C11H24Cl6Tl2Te2 [P-1] by r2SCAN+D3(BJ) → electron effective mass m* 1.89 m₀
C4H4N6S2 [C2/c] by r2SCAN+rVV10 (remark: doubtful) → electron effective mass m* 6.14 m₀